Computed values

[r2SCAN+U] Cs3CrF7 (Pbam, no. 55): highest phonon frequency = 659 cm-1, highest longitudinal phonon frequency at gamma = 653 cm-1
[r2SCAN] SrF2 (P-62m): highest phonon frequency = 415 cm-1, highest longitudinal phonon frequency at gamma = 415 cm-1, mean phonon frequency = 213 cm-1, Debye temperature of the mean phonon frequency = 408 K, widest phonon gap = 0 cm-1, zero point energy = 39.5 meV/atom; vs experiment: SrF2 (cubic, Fm-3m): Debye temperature = 378 K (single crystal); SrF2 (fluorite, Fm-3m): zone-centre LO phonon = 382 cm⁻¹ (298 K)